## Fe$_{2}$CrVO$_{6}$ (R3, No. 146), start: HSE06
spin-polarised G0W0 from HSE06 (with r²SCAN+U's spin-orbit coupling added) results
HSE06+G0W0 band gap with spin-orbit coupling: 2.17 eV
splitting between majority- and minority-spin CBMs (HSE06-based G0W0, SOC included): 1.82 eV
separation between the CBM and the lowest empty d state in spin-orbit-corrected one-shot GW starting from HSE06: 0.00 eV

## Cd4NiO5 (R-3m), start: HSE06
spin-polarised G0W0 from HSE06 (with r²SCAN+U's spin-orbit coupling added) results
HSE06+G0W0 band gap with spin-orbit coupling: 1.60 eV
splitting between majority- and minority-spin CBMs (HSE06-based G0W0, SOC included): 0.00 eV
separation between the CBM and the lowest empty d state in spin-orbit-corrected one-shot GW starting from HSE06: 3.15 eV